First-principles data

ZrWO5 in I4mm / HSE06@PBE / theoretical band gap: 3.19 eV